## Cu2CoCl4 in I-42m
HSE03 results
computed VBM–CBM gap: 2.70 eV